Simulation summary

Within binary-encounter-Bethe (BEB) theory on Hartree-Fock orbitals with an ωB97M-V threshold, gaseous Y(NCO)3 (name: tris(isocyanato)yttrium) (remark: not checked against measurements) is found to have a total electron impact ionisation cross-section at 12 eV of 0.107 Å², a total electron impact ionisation cross-section at 15 eV of 1.34 Å², a total electron impact ionisation cross-section at 20 eV of 3.77 Å², a total electron impact ionisation cross-section at 30 eV of 8.59 Å², a total electron impact ionisation cross-section at 50 eV of 13.3 Å² and a total electron impact ionisation cross-section at 70 eV of 15.0 Å². CuZn (Pm-3m) (in tension along [111], other stresses relaxed) was studied in DFT (r2SCAN), where its ε_trans along [1-10] at ε_axial = +1% equals -0.2 % and its ε_trans along [1-10] at ε_axial = +2.5% equals -0.5 %. The band of the umbrella of CH3 bonded to three Ru (2 modes per cell) at the reacting site before the step AlMe2* → AlMe* + Me* (earlier: AlMe3 monomer dissociates at its bond to Me) on pristine Ru(0001) slab (slab model with a cell area of 1.0 nm²) was studied in rev-vdW-DF2 (remark: not checked against measurements; one Me had left the Al atom beforehand, which the equation doesn't show; other bonds also changed, which the equation doesn't show), where its surface-normal component of the infrared intensity per cell equals 16 km/mol. Si-O hydrolysis of SiF3-OHf(OH)3(aq) by H2O (Hf silicate cluster) (microsolvated by 3 additional waters, in pure water, associative channel) was studied in ωB97M-V/SMD//B3LYP-D4 (remark: this method missed its lab check; in ωB97M-V/SMD it lies below a neighboring minimum, so is no barrier from that side; includes the metal's uptake of water; the metal may hold too few waters; forms with a further bridge, which can be much lower, were left out), where its ΔG(isolated reactants → H-transfer TS4) at 25 °C equals -31.4 kJ/mol. Within r2SCAN-D4/SMD//B3LYP-D4, the wet-etch step in which aqueous HF2⁻ breaks the Ga-O bond of the Ga2O3 cluster model Ga(OH)2(H2O)-OGa(OH)2(H2O) (with 3 extra explicit water molecules and 1 M etchant, route where the new group first attaches to the metal) (remark: this method missed its lab check; includes the metal's uptake of water; the metal may hold too few waters; forms with a further bridge, which can be much lower, were left out) is found to have a Gibbs free energy of the reactant complex relative to the separated reactants at 25 °C of -15.4 kJ/mol, a free energy of the Ga–F bond-forming transition state TS1 relative to the isolated reactants at 25 °C of -8.2 kJ/mol and a free-energy difference at 25 °C (first intermediate, with the bond intact and a non-water entering group attached to the metal, minus separated reactants) of -30.9 kJ/mol. Within DFT (r2SCAN), the point defect Ni_Ga in zinc blende gallium(III) phosphide (total magnetic moment 2 μB for q = -1 and 1 μB for q = -2) (remark: such energies were too low in their lab check) is found to have a vertical emission energy for radiative electron capture at charge state -1 of 0.37 eV, an E_opt (vertical), electron photoionization to the conduction band from charge -2 of 0.68 eV, a vertical PL energy, valence band hole captured by the defect at q = -2 of 1.16 eV and an E_opt (vertical), hole photoionization to the valence band from charge -1 of 1.48 eV. the first-order saddle point on the gas-phase ligand-exchange pathway from MoO(CH3)3Cl + Al(CH3)3 to MoO(CH3)4 + Al(CH3)2Cl (via the spin-singlet route) was studied in ωB97X-D3(BJ), where its r(Al–Cl) for the bond being formed equals 2.43 Å and its Mayer bond order of the incipient Al···Cl bond equals 0.36. Within rev-vdW-DF2, Co(CO)3(NO) adsorbed on the mixed cobalt/silicon-terminated (100) face of CoSi already covered with 4.3 iodine atoms per square nanometer (periodic surface cell of 1.17 square nanometres) (remark: the surface itself rearranges; an adsorbed state may be short-lived) is found to have a d_min(Co–Si), adsorbate Co to surface Si of 2.38 Å, a d_min(Co_ads-Co_surf) of 2.54 Å, a d_min(C–Co), adsorbate C to surface Co of 1.80 Å, a d_min(N–Si), adsorbate N to surface Si of 1.82 Å, a d_min(N–Co), adsorbate N to surface Co of 1.85 Å and a d_min(O–Si), adsorbate O to surface Si of 1.74 Å. an As vacancy with added F near the interface of Al2O3 on cation-terminated In0.5Ga0.5As(001) (4.9 Å into the In0.5Ga0.5As from interface 1, the upper cation-terminated (001) face of In0.5Ga0.5As against Al2O3) was studied in DFT (r2SCAN) (remark: one site in one model; shallow levels aren't counted; includes a wider rearrangement of the stack), where its energetically favoured charge state with E_F at the top of the In0.5Ga0.5As valence band equals 2 e and its charge state with the lowest formation energy for E_F at the CBM of In0.5Ga0.5As equals 0.00 e. Ti on Hf's site in HfSiO4 (I41/amd) (charge -1, spin 1/2, about D2d symmetry, nucleus: O with 1 Si at 1.63 Å and 2 Hf at 2.11 to 2.25 Å, 4.35 Å from the atom with the most spin, mean of 8 alike) was studied in hybrid DFT (HSE06), where its oxygen-17 hyperfine interaction tensor eigenvalue closest to zero equals -0.15 MHz, its ¹⁷O principal hyperfine coupling constant (middle by magnitude) equals -0.16 MHz, its ¹⁷O A-tensor eigenvalue of largest magnitude equals -0.64 MHz and its core contribution to the ¹⁷O Fermi contact term equals 0.02 MHz. a single Nb adatom on hydroxylated monoclinic HfO2(-111), with 2.3 terminal OH and 2.3 bridging OH per nm² (adsorbed without reacting with the surface) was studied in DFT (PBEsol) (remark: the same calculation in r2SCAN+rVV10 missed its lab check; the program warned about an electronic state), where its E_bind vs. free atom (> 0 if bound) equals 3.12 eV. Within r2SCAN ΔSCF, an O atom (neighbours Ga at 1.87 Å (which has 4 O), Ga at 1.88 Å (4 O), Zn at 2.00 Å (4 O); 3.69 Å from the defect) at interstitial H (charge -1; as H on metal; nearest metals Zn at 1.7 Å, Ga at 1.9 Å, Ga at 2.8 Å, In at 2.8 Å and Zn at 2.9 Å) in amorphous phase of In-Ga-Zn-O with 1:3:6 cation stoichiometry (remark: not checked against measurements; a learned potential made the glass; usually not the lowest form at this charge; without the cell's charged background, about 0.2 eV higher per unit of positive charge) is found to have an O 1s core-level binding energy shift relative to the O average in the defect-free film of -0.17 eV. Within r2SCAN+rVV10//rev-vdW-DF2, IrCl3* → IrCl2* + Cl* on Ir(111) already carrying 9.7 × 10¹⁴ O adatoms/cm² (periodic surface cell of 1.03 square nanometres) (remark: the same calculation in rev-vdW-DF2 missed its lab check on clean surfaces' barriers; the layer rearranges into a higher form than its reference, and a lower one may exist; the search may have missed a lower arrangement of the layer) is found to have a forward activation barrier from the adsorbed reactant of 0.53 eV, a transition-state energy referenced to the vapour-phase reactant of -2.57 eV and a coverage-induced shift of the transition-state energy from its clean-surface value, both relative to the gas phase of 2.08 eV. Within PBE0-D3(BJ)/SMD//B3LYP-D4, the aqueous reaction Si(OH)3(N(CH3)(SiH3)) + H3PO4 → SiH3(NHCH3) + Si(OH)3(OP(O)(OH)2) (1 M undissociated species in pure water, implicit solvent only) (remark: checked against only a few measurements) is found to have a Δ_rG(25 °C) of -36.3 kJ/mol. Within r2SCAN+rVV10, the reaction Nb-O + HCl → Nb-Cl + H-O of one molecule with one Nb-O bond in Nb2O5 with an amorphous structure (at a typical Nb–O–Nb linkage of 166°, breaking bond 1.94 Å, target Nb bonded to 7 O, leaving O to 2 Nb) (remark: a learned potential made the glass; other bonds change too; the molecule falls apart with no barrier; the attacked bond doesn't fully break) is found to have a zero-point contribution to the energy of reaction (referenced to the isolated molecule and pristine glass) of 0.16 eV. the reaction Ti(N(CH3)2)3Cp(g) + 25/8 SiH2I2(g) → TiSi(s) + SiI4(g) + 3 CH3NCH2(g) + 5/2 C2H4(g) + 9/8 SiI2(g) + 17/8 H2(g) was studied in RPBE//rev-vdW-DF2 (remark: this method missed its lab check, putting depositions too far uphill), where its E_elec(products) − E_elec(reactants) equals 4.18 eV, its Gibbs reaction energy at 200 °C, all gases at 1 bar each equals -0.07 eV, its Gibbs reaction energy at 300 °C, all gases at 1 bar each equals -0.89 eV and its Gibbs reaction energy at 400 °C, all gases at 1 bar each equals -1.70 eV. Within rev-vdW-DF2, the elementary step H2* → 2H* on Mo(321) with a Cl precoverage of 7.2 × 10¹⁴ atoms/cm² (periodic surface cell of 1.11 square nanometres) is found to have a H···H distance in the TS, breaking bond of 1.15 Å, an absolute value of the transition-state imaginary frequency, frozen slab of 922 cm^-1, a total net Bader charge of the adsorbed species in the TS geometry of -0.35 e and a zero-point energy correction to the forward activation energy of -0.10 eV. An O atom (bonded to 2 Ga and 1 Zn; 2.74 Å from the defect) at an O vacancy (charge 0; the missing O was bonded to 2 Ga and 1 Zn; nearest metals Ga at 1.4 Å, Ga at 1.7 Å, Zn at 2.3 Å, Ga at 3.1 Å and Ga at 3.1 Å) in Ga-Zn-O in the amorphous phase (Ga:Zn at. ratio 2:1) was studied in HSE06 on r2SCAN geometries (remark: such values missed their lab check; a learned potential made the glass), where its ¹⁷O NMR quadrupolar coupling parameter C_Q equals 6.04 MHz. Within r2SCAN+rVV10//rev-vdW-DF2, AlH2(CH3O)* → AlH2* + CH3O* on aluminum-terminated D0₂₃-phase ZrAl3(110) (remark: the same calculation in rev-vdW-DF2 missed its lab check) is found to have a forward activation barrier from the adsorbed reactant of 0.78 eV and a transition-state energy referenced to the vapour-phase reactant of -2.00 eV. the aqueous conversion of [Cu(H2P2O7)(H2O)2]⁻ (seesaw, singlet, ligand bound by 2 phosphoryl O, protonated at phosphoryl O ×2) to [Cu(H2P2O7)(H2O)]⁻ (trigonal planar, singlet, ligand bound by 2 phosphoryl O, protonated at phosphoryl O ×2) (balanced by liquid water; ligand, in any protonation state: pyrophosphate) was studied in ωB97M-V/SMD//B3LYP-D4 with 12 explicit outer waters and a learned potential's vibrations (remark: not checked against measurements; unsure by about 10 kJ/mol), where its standard Gibbs free energy change at 25 °C equals 6.0 kJ/mol. gaseous Y(NEtMe)2(OH) (name: bis(ethylmethylamido)(hydroxo)yttrium) was studied in B2GP-PLYP-D3(BJ)//ωB97X-D3(BJ) (remark: not checked against measurements), where its IP_vert equals 7.37 eV, its adiabatic ionization energy (rearranged cation) equals 6.67 eV, its vertical electron affinity equals 0.12 eV, its adiabatic electron affinity EA_ad equals 0.37 eV and its anion vertical electron detachment energy (VEDE) equals 0.68 eV. Within CCSD(T)//ωB97X-D3(BJ), the gas-phase dissociation La(tBu)Cl2 → La(tBu)Cl + Cl (remark: not checked against measurements) is found to have a bond dissociation energy (BDE) at 0 K of 5.32 eV. A nearest-neighbor v_As–Be_Ga pair in CuAu-type As2GaIn (layer-by-layer In/Ga ordering on (001) in place of the nearly random real alloy, charge q = +2, Cs-symmetric) was studied in DFT (r2SCAN), where its mean Be–As distance over 3 neighbors of the defect Be atom in a 64-site cell with one k-point equals 2.231 Å and its net integrated spin magnetization equals 0 μB. the reaction 3 Mo(N(CH3)2)4(g) + SiHCl3(g) → Mo3Si(s) + 12 CH3NCH2(g) + 5 H2(g) + 3 HCl(g) was studied in RPBE//rev-vdW-DF2 (remark: this method missed its lab check, putting depositions too far uphill), where its E_elec(products) − E_elec(reactants) equals 7.92 eV, its Gibbs reaction energy at 200 °C, all gases at 1 bar each equals -5.27 eV, its Gibbs reaction energy at 300 °C, all gases at 1 bar each equals -7.60 eV and its Gibbs reaction energy at 400 °C, all gases at 1 bar each equals -9.93 eV. Within DFT (r2SCAN), Zn on Pt's site in PtAl2 (Fm-3m) is found to have a q_Bader(Zn) of -2.50 e, a Zn magnetic moment of 0 μB, a V_rel of 0.2 Å^3 and a d_min(Zn-Al) of 2.58 Å. Within r2SCAN+rVV10, the band of the Si-H stretch of SiH bonded to three Si (2 modes per cell) at the reacting site after the step SiHCl3(g) → SiHCl2* + Cl* (at two bonded surface atoms (bare Ge and bare Ge)) on otherwise H-covered Si(110) (1.3 nm² cell) (remark: not checked against measurements; the product may have lower forms) is found to have a surface-normal component of the infrared intensity per cell of 7.6 km/mol. An O atom (bonded to 1 In and 2 Zn; 2.92 Å from the defect) at an O vacancy (charge +2; the missing O was bonded to 2 In and 1 Ga; nearest metals In at 2.3 Å, Ga at 2.6 Å, In at 2.8 Å, Zn at 3.0 Å and In at 3.8 Å) in amorphous phase of In-Ga-Zn-O with 4:1:1 cation stoichiometry was studied in DFT (r2SCAN) (remark: not checked against measurements; a learned potential made the glass; without the cell's charged background, about 0.2 eV higher per unit of positive charge; with the core hole its sign may differ), where its ΔE_B(O 1s, initial state) with respect to the pristine-film O average equals -0.17 eV and its initial-state contribution to the O 1s binding energy shift, referenced to the same atom with no defect present equals 0.22 eV. Within RPBE-D3//r2SCAN+rVV10, MoCl5/GaN(0001) with NH2 and NH3 on the top-layer Ga atoms in a 3:1 ratio (associative (non-dissociative) adsorption at 0.95 nm⁻²) (remark: not checked against measurements; the gap nearly closes, so it's sensitive to the cell and method; the slab has an unscreened polarization field) is found to have an energy of adsorption, negative when adsorption is favorable of -0.64 eV. S at a vacancy trap on the Ni sublattice of trinickel aluminide (Ni3Al) (#221) (S adjacent to 8 Ni and 4 Al) was studied in DFT (r2SCAN) (remark: run without spin, though r2SCAN would give the crystal moments), where its ħω_min of the three S normal modes (frozen host) equals 11 meV, its S vibrational energy ħω (middle of three modes, frozen host lattice) equals 25 meV and its ħω_max of the three S modes (fixed host) equals 25 meV. An O atom (neighbours Zn at 1.91 Å (which has 4 O), Zn at 1.99 Å (4 O), Zn at 2.02 Å (4 O), Zn at 2.49 Å (5 O)) in Ga-Zn-O in the amorphous phase (Ga:Zn at. ratio 1:5) (defect-free, melt-quenched sample 7) was studied in LAK ΔSCF on r2SCAN geometries (remark: not checked against measurements; a learned potential made the glass), where its O 1s core-level binding energy shift relative to the O average in the defect-free film equals -0.33 eV. Within r2SCAN with half a core hole, a random O atom in amorphous InGaZnO4 of low density (5.24 g/cm³) (defect-free) (remark: such values missed their lab check; a learned potential made the glass) is found to have a photon energy at which the O K-edge cross-section first reaches 0.25 Mb, averaged over the 4 sites bonded to 1 Ga and 2 Zn (1 eV broadening, calibrated to the measured ZnO peak) of 532.30 eV, a photon energy at which the O K-edge cross-section first reaches 0.25 Mb, averaged over the 3 sites bonded to 2 In and 1 Ga (1 eV broadening, calibrated to the measured ZnO peak) of 531.79 eV, a photon energy at which the O K-edge cross-section first reaches 0.25 Mb, averaged over the 7 sites bonded to 2 In and 2 Zn (1 eV broadening, calibrated to the measured ZnO peak) of 531.75 eV, a photon energy at which the O K-edge cross-section first reaches 0.25 Mb, averaged over the 6 sites bonded to 1 In and 2 Ga (1 eV broadening, calibrated to the measured ZnO peak) of 532.26 eV, an O K-edge XAS onset energy averaged over the 13 sites coordinated by 1 In, 1 Ga and 1 Zn (at a cross section of 0.25 Mb, broadened by 1 eV, aligned to the experimental ZnO peak) of 531.84 eV and an O K-edge XAS onset energy averaged over the 3 sites coordinated by 1 In, 1 Ga and 2 Zn (at a cross section of 0.25 Mb, broadened by 1 eV, aligned to the experimental ZnO peak) of 532.06 eV. Within binary-encounter-Bethe (BEB) theory on G0W0 levels//ωB97X-D3(BJ), gaseous SnMe3(NHtBu) (name: (tert-butylamido)trimethyltin) (remark: this method missed its lab check) is found to have a maximum total electron-impact ionization cross section of 28.7 Å².